A P atom occupying a S lattice site (3-fold site) in cubic Al5 S8 [F$\bar{4}$3m, no. 216] (1-in-32 replacement) was studied in HISS, where its density of states within about 0.4 eV of the Fermi level equals 0.168 states/eV per atom.

A neutral C vacancy (site 3 of 3) in rhombohedral Al2 C3 Mo2 Ti3 [R3m, no. 160] (supercell of 40 atoms) was studied in r²SCAN+D3(BJ), where its density of states within about 0.4 eV of the Fermi level equals 0.481 states/eV per atom.

Within DFT (PBEsol), a neutral Cl vacancy in a sheet of Ag1 Br1 Cl1 (supercell of 36 atoms) is found to have a density of states within about 0.4 eV of the Fermi level of 0.729 states/eV per atom.

A Na atom occupying a Ca lattice site (9-fold site) in orthorhombic Ca5 Cd1 Cu2 [Fmmm, no. 69] (1-in-20 replacement) was studied in DFT (PBEsol), where its density of states within about 0.4 eV of the Fermi level equals 0.678 states/eV per atom.

Within DFT (LDA), trigonal S2 Se5 Te1 Zr4 [P3m1, no. 156] is found to have a density of states within about 0.4 eV of the Fermi level of 0.197 states/eV per atom.

A La atom occupying a Ca lattice site in hexagonal Ca1 Co5 [P6/mmm, no. 191] (1-in-6 replacement) was studied in DFT (r2SCAN), where its density of states within about 0.4 eV of the Fermi level equals 0.782 states/eV per atom, its spin polarisation near the Fermi level equals -69.10 % and its largest spin moment on one atom equals 1.929 μB.

Within HLE17, BaIrP [Cmce] is found to have a density of states within about 0.4 eV of the Fermi level of 0.591 states/eV per atom.

Within AM05, a neutral Mn vacancy in hexagonal Fe1 Ge1 Mn1 [P$\bar{6}$2m, no. 189] (supercell of 27 atoms) is found to have a density of states within about 0.4 eV of the Fermi level of 0.880 states/eV per atom, a spin polarisation near the Fermi level of -19.86 %, a net spin moment of the cell of 37.84 μB and a largest spin moment on one atom of 2.948 μB.

Within DFT (PBEsol), trigonal ordered Zr$_{0.75}$Ti$_{0.25}$As [P3m1, no. 156] is found to have a density of states within about 0.4 eV of the Fermi level of 0.383 states/eV per atom.

Within DFT (r2SCAN), Rh substituting for Nb in NbO [Pm-3m] (16.7% Rh) is found to have a density of states within about 0.4 eV of the Fermi level of 0.328 states/eV per atom.

A neutral Zn-on-Sn antisite (site 1 of 3) in Ca2AgZn3Sn4 [P-4m2] (30-atom cell) was studied in hybrid DFT (HSE06), where its density of states within about 0.4 eV of the Fermi level equals 0.241 states/eV per atom.

A Zn atom occupying a Pd lattice site in monoclinic Cu2 Pd2 Sn1 [C2/m, no. 12] (1-in-12 replacement) was studied in hybrid DFT (HSE06), where its density of states within about 0.4 eV of the Fermi level equals 0.264 states/eV per atom.

A neutral Pt vacancy in tetragonal Ag1 Pd9 Pt2 [P4/mmm, no. 123] (supercell of 24 atoms) was studied in r²SCAN+rVV10, where its density of states within about 0.4 eV of the Fermi level equals 1.404 states/eV per atom.

Within BEEF-vdW, BaLaPd2As2 [P-3m1] is found to have a density of states within about 0.4 eV of the Fermi level of 0.355 states/eV per atom.

tetragonal Mg1 Mn1 Sn1 [P4/nmm, no. 129] was studied in DFT (r2SCAN), where its density of states within about 0.4 eV of the Fermi level equals 0.431 states/eV per atom, its spin polarisation near the Fermi level equals -28.92 % and its largest spin moment on one atom equals 4.063 μB.

Within DFT (r2SCAN), hexagonal Pt3 V1 [P6$_3$/mmc, no. 194] is found to have a density of states within about 0.4 eV of the Fermi level of 0.902 states/eV per atom, a spin polarisation near the Fermi level of 42.86 % and a largest spin moment on one atom of 1.234 μB. Measurements on Pt3 V1 (phase not stated) find an ordered moment of 1 μB (for V, 1.7 K, atomically ordered).

Co substituting for W in hP12-WB2 [P63/mmc] (1 in 16) was studied in SOGGA11, where its density of states within about 0.4 eV of the Fermi level equals 0.298 states/eV per atom.

A neutral P interstitial in CuGe2P3 [Imm2] (30-atom cell) was studied in DFT (PBEsol), where its density of states within about 0.4 eV of the Fermi level equals 0.150 states/eV per atom.

Within DFT (r2SCAN), a neutral Si vacancy (next to 4 Nb, 5 Si and 1 W) in orthorhombic Mo1 Nb2 Si8 W1 [Cmm2, no. 35] (supercell of 36 atoms) is found to have a density of states within about 0.4 eV of the Fermi level of 0.329 states/eV per atom.

Within MS0, tetragonal ordered Pt$_2$Ge$_{0.5}$Si$_{0.5}$ [P4/mmm, no. 123] is found to have a density of states within about 0.4 eV of the Fermi level of 0.264 states/eV per atom.

Within DFT (LDA), orthorhombic C1 Fe1 P1 Ru1 Sc1 [Cmc2$_1$, no. 36] is found to have a density of states within about 0.4 eV of the Fermi level of 0.512 states/eV per atom.

A neutral Se vacancy (next to 3 Cr and 1 Cu) in tetragonal Cr5 Cu1 Se8 [I$\bar{4}$m2, no. 119] (supercell of 28 atoms) was studied in DFT (PBEsol), where its density of states within about 0.4 eV of the Fermi level equals 0.314 states/eV per atom, its spin polarisation near the Fermi level equals 94.17 %, its net spin moment of the cell equals 32 μB and its largest spin moment on one atom equals 3.259 μB.

A neutral interstitial N atom in monoclinic Ca4 Mg1 [Cc, no. 9] (supercell of 30 atoms) was studied in hybrid DFT (HSE06), where its density of states within about 0.4 eV of the Fermi level equals 0.781 states/eV per atom.

Within DFT (PBEsol), Zr2AuAg [P4/mmm] is found to have a density of states within about 0.4 eV of the Fermi level of 0.995 states/eV per atom.

Within DFT (r2SCAN), Co substituting for Ge in Fe13Ge3 [Pm-3m] (1 in 6) is found to have a density of states within about 0.4 eV of the Fermi level of 0.588 states/eV per atom, a spin polarisation near the Fermi level of -39.70 %, a net spin moment of the cell of 69.35 μB and a largest spin moment on one atom of 2.863 μB.

Within DFT (r2SCAN), a Sn atom occupying a Bi lattice site in cubic Bi1 Cu4 Mg1 [F$\bar{4}$3m, no. 216] (x_Sn = 25%) is found to have a density of states within about 0.4 eV of the Fermi level of 0.286 states/eV per atom.

Within hybrid DFT (HSE06), a Ta atom occupying a Sc lattice site in cubic Cu5 Sc1 [F$\bar{4}$3m, no. 216] (1-in-4 replacement) is found to have a density of states within about 0.4 eV of the Fermi level of 0.389 states/eV per atom.

Within rev-vdW-DF2, monoclinic C6 Nb1 Zr5 [C2/m, no. 12] is found to have a density of states within about 0.4 eV of the Fermi level of 0.224 states/eV per atom.

A neutral Sr interstitial in Sr2In7Ge [P-4m2] (30-atom cell) was studied in r²SCAN+SOC, where its density of states within about 0.4 eV of the Fermi level equals 0.369 states/eV per atom.

Within r²SCAN+SOC, a neutral Ta vacancy (site 3 of 3) in Zr3Ta5C8 [C2/m] (48-atom cell) is found to have a density of states within about 0.4 eV of the Fermi level of 0.259 states/eV per atom.

cubic Cu3 Ti1 [Pm$\bar{3}$m, no. 221] was studied in DFT (LDA), where its density of states within about 0.4 eV of the Fermi level equals 1.444 states/eV per atom, its spin polarisation near the Fermi level equals 8.13 % and its largest spin moment on one atom equals 0.379 μB.

Within DFT (PBEsol), O substituting for N (site 1 of 2) in Ti8CN3 [P-4m2] (1 in 6) is found to have a density of states within about 0.4 eV of the Fermi level of 0.507 states/eV per atom.